First-principles data

PBEsol on rescaled r²SCAN geometries predicts that the H_i-O_i defect pair in Ru in P63/mmc, #194 (pair at 2.05 Å in a cell of 96 lattice sites, no bridging host atoms, 3 Ru in the first shell of H, 4 in that of O) (remark: not checked against measurements) has a binding energy Eb (positive values indicate an attractive interaction) of -0.213 eV. DD-PBE0 on HSE06 geometries gives a Ca-for-Ga substitution next to a Zr-for-Ga substitution in β-Ga2O3 in C2/m, #12 (charge +1, spin 1/2, on the Ga site with 6 O at a mean 2.00 Å and the Ga site with 6 O at a mean 2.00 Å, about C1 symmetry, nucleus: Zr with 6 O at 1.96 to 2.18 Å, part of the defect, 5.15 Å from the atom with the most spin) (remark: the isotropic part is numerically unsure by about 3 MHz; the isotropic part lacks core polarization) an a_iso(⁹¹Zr) of -0.03 MHz. r²SCAN+rVV10 predicts that calcium and silicon co-doped Al0.75Sc0.25N, hexagonal BN-like polymorph with planarity enforced, 4.17% and 4.17% of cation sites respectively (stress-free, Al32Sc12Si2Ca2N48 SQS supercell, one configuration) (remark: the same calculation in HSE06 missed its lab check) has a calculated bandgap (counting any defect levels) of 2.25 eV. hybrid DFT (HSE06) predicts that a C-for-O substitution next to a Hf-for-Zr substitution in monoclinic ZrO2 in P21/c, #14 (charge -1, spin 1/2, on the O site with 4 Zr at a mean 2.21 Å, about C1 symmetry, nucleus: O with 2 Zr at 2.05 to 2.06 Å and 1 Hf at 2.16 Å, 2.95 Å from the atom with the most spin) (remark: this charge is never the stable one) has an atomic p spin population ρp (PAW sphere) of 0.016 electrons.